According to HSE06 on r2SCAN geometries, a Ga atom (neighbours O at 1.86, 1.87, 1.88 and 1.98 Å; H at 1.97 Å; nearest metal Ga at 2.91 Å; 1.97 Å from the defect) at an O vacancy holding one H (charge 0; as H on metal; the missing O was bonded to 3 Ga; nearest metals Ga at 1.5 Å, Ga at 1.7 Å, Ga at 2.7 Å, Ga at 2.8 Å and Ga at 3.4 Å) in Ga₂O₃ in the amorphous state (remark: not checked against measurements; a learned potential made the glass; this method's Ga and In couplings were 30 to 70% too small in two measured radicals; the isotropic part lacks core polarization; this form is never the stable one in HSE06) has a ⁶⁹Ga isotropic HFC constant of 179 MHz, a principal value of A(⁶⁹Ga) with the smallest magnitude of 168 MHz, a ⁶⁹Ga hyperfine tensor eigenvalue of second-largest magnitude of 171 MHz and a ⁶⁹Ga hyperfine principal value (largest in magnitude) of 199 MHz.

At the HSE06 on r2SCAN geometries level, a Ga atom (neighbours O at 1.79, 1.83, 1.85 and 1.90 Å; nearest metal Ga at 2.89 Å; 3.77 Å from the defect) at an O vacancy holding one H (charge 0; as H on metal; the missing O was bonded to 1 In and 2 Ga; nearest metals Ga at 1.7 Å, In at 1.9 Å, Ga at 2.3 Å, Ga at 3.3 Å and In at 3.4 Å) in amorphous In-Ga-O with In:Ga = 1:5 (remark: not checked against measurements; a learned potential made the glass; this method's Ga and In couplings were 30 to 70% too small in two measured radicals; the isotropic part lacks core polarization; this form is never the stable one in HSE06) shows a ⁶⁹Ga isotropic HFC constant of 72.1 MHz, a principal value of A(⁶⁹Ga) with the smallest magnitude of 68.6 MHz, a ⁶⁹Ga hyperfine tensor eigenvalue of second-largest magnitude of 69.5 MHz and a ⁶⁹Ga hyperfine principal value (largest in magnitude) of 78.2 MHz.

According to r²SCAN, a Ga atom (neighbours O at 1.87, 1.89 and 1.90 Å; nearest metal Zn at 2.77 Å; 1.71 Å from the defect) with the most spin in its sphere at an O vacancy holding one H (charge 0; as H on metal; the missing O was bonded to 2 Ga and 1 Zn; nearest metals Ga at 1.7 Å, Ga at 2.0 Å, Zn at 2.1 Å, Zn at 2.5 Å and Zn at 3.4 Å) in amorphous Ga-Zn-O with Ga:Zn = 1:2 (remark: not checked against measurements; a learned potential made the glass; this method's Ga and In couplings were 30 to 70% too small in two measured radicals; the isotropic part lacks core polarization; this form is never the stable one in HSE06) has a ⁶⁹Ga isotropic HFC constant of 2119 MHz, a principal value of A(⁶⁹Ga) with the smallest magnitude of 2057 MHz, a ⁶⁹Ga hyperfine tensor eigenvalue of second-largest magnitude of 2058 MHz and a ⁶⁹Ga hyperfine principal value (largest in magnitude) of 2244 MHz.

At the r²SCAN level, a Ga atom (neighbours O at 1.82, 1.82, 1.85 and 1.88 Å; nearest metal Zn at 2.88 Å; 4.63 Å from the defect) at an O vacancy holding one H (charge 0; as H on metal; the missing O was bonded to 1 Ga and 2 Zn; nearest metals Ga at 1.7 Å, Zn at 2.0 Å, Zn at 2.1 Å, Ga at 2.9 Å and Zn at 3.3 Å) in amorphous Ga-Zn-O with Ga:Zn = 1:1 (remark: not checked against measurements; a learned potential made the glass; it may ionize in a larger cell; this method's Ga and In couplings were 30 to 70% too small in two measured radicals; the isotropic part lacks core polarization; this form is never the stable one in HSE06) shows a ⁶⁹Ga isotropic HFC constant of 113 MHz, a principal value of A(⁶⁹Ga) with the smallest magnitude of 110 MHz, a ⁶⁹Ga hyperfine tensor eigenvalue of second-largest magnitude of 110 MHz and a ⁶⁹Ga hyperfine principal value (largest in magnitude) of 120 MHz.

According to HSE06 on r2SCAN geometries, a Ga atom (neighbours O at 1.84, 1.85 and 1.85 Å; H at 1.67 Å; nearest metal Zn at 2.86 Å; 1.67 Å from the defect) at an O vacancy holding one H (charge 0; as H on metal; the missing O was bonded to 2 Ga and 1 Zn; nearest metals Ga at 2.1 Å, Ga at 2.5 Å, Zn at 2.7 Å, Ga at 3.4 Å and In at 3.4 Å) in amorphous InGaZnO₄ with a low mass density of 5.24 g cm⁻³ (remark: not checked against measurements; a learned potential made the glass; this method's Ga and In couplings were 30 to 70% too small in two measured radicals; the isotropic part lacks core polarization; this form is never the stable one in HSE06) has a ⁶⁹Ga isotropic HFC constant of 312 MHz, a principal value of A(⁶⁹Ga) with the smallest magnitude of 296 MHz, a ⁶⁹Ga hyperfine tensor eigenvalue of second-largest magnitude of 297 MHz and a ⁶⁹Ga hyperfine principal value (largest in magnitude) of 343 MHz.

According to HSE06 on r2SCAN geometries, a Ga atom (neighbours O at 1.89, 1.91 and 1.91 Å; nearest metal Zn at 2.97 Å; 2.06 Å from the defect) with the most spin in its sphere at an O vacancy holding one H (charge 0; as H on metal; the missing O was bonded to 3 Ga; nearest metals Ga at 2.0 Å, Ga at 2.0 Å, Ga at 2.1 Å, Ga at 3.2 Å and Ga at 3.4 Å) in amorphous Ga-Zn oxide (Ga:Zn = 5:1) (remark: not checked against measurements; a learned potential made the glass; it may ionize in a larger cell; this method's Ga and In couplings were 30 to 70% too small in two measured radicals; the isotropic part lacks core polarization; this form is never the stable one in HSE06) has a ⁶⁹Ga isotropic HFC constant of 4414 MHz, a principal value of A(⁶⁹Ga) with the smallest magnitude of 4348 MHz, a ⁶⁹Ga hyperfine tensor eigenvalue of second-largest magnitude of 4350 MHz and a ⁶⁹Ga hyperfine principal value (largest in magnitude) of 4544 MHz.